Calculated properties

According to HSE06, a Ga vacancy near the interface between Al₂O₃ and In₀.₅Ga₀.₅As(110) (distance into In₀.₅Ga₀.₅As from interface 1 of 1.0 Å, interface 1 being the upper (110) face of In₀.₅Ga₀.₅As against Al₂O₃, neighbours 3 As + 1 O) (remark: one site in one model; one charge is only metastable; includes a wider rearrangement of the stack; not converged with the cell's size; this method missed its lab check) has an E(0/-1) − E_V, with E_V of In₀.₅Ga₀.₅As of -0.07 eV, a CTL (0/-1) depth below the In₀.₅Ga₀.₅As CBM of 0.59 eV, a thermodynamic charge-state transition energy (0/-1) measured from the valence band top of amorphous Al₂O₃ of 4.03 eV, a (0/-1) charge transition level below the CBM of amorphous Al₂O₃ of 1.41 eV, an E(-1/-3) − E_V, with E_V of In₀.₅Ga₀.₅As of 0.94 eV and a CTL (-1/-3) depth below the In₀.₅Ga₀.₅As CBM of -0.42 eV.